DFT results

Calculations on subsurface F_i below the stepped Rh(211) surface (1.4 F atoms/nm², lowest-energy site 2.15–4.3 Å below the surface) with r2SCAN+rVV10 on rescaled rev-vdW-DF2 geometries (remark: the same calculation in rev-vdW-DF2 missed its lab check on pure metals; the slab may have a lower magnetic state; metastable, as a structure with a displaced host atom lies lower) yield an energy of absorption per F atom from HF gas, releasing ½ H2 gas (negative for exothermic uptake) of 4.84 eV and an energy relative to adsorbed F of 5.54 eV. With BEEF-vdW on rescaled rev-vdW-DF2 geometries, we obtain for S absorbed interstitially just under the Al-terminated Al3Ti(110) surface (1.4 S atoms/nm², lowest-energy site 2.15–5 Å below the surface) (remark: the same calculation in rev-vdW-DF2 missed its lab check on pure metals; metastable, as a structure with a displaced host atom lies over 1 eV lower) an absorption energy (S referenced to gas-phase H2S − H2, negative = exothermic) of 2.09 eV and an energy relative to adsorbed S of 4.09 eV.